Simulation summary

1. Cu2Ag5 in I4/mmm: DFT-r2SCAN volume 15.6 Å³/atom